First-principles data

Al3CoNiRu in #99 ((001) plane strained biaxially by +2%) was studied in r2SCAN, where its intrinsic resistivity at 300 K equals 9.5 micro-ohm cm.
Within PBEsol, GaZn2 in #164 is found to have an intrinsic resistivity at 300 K of 7.3 micro-ohm cm.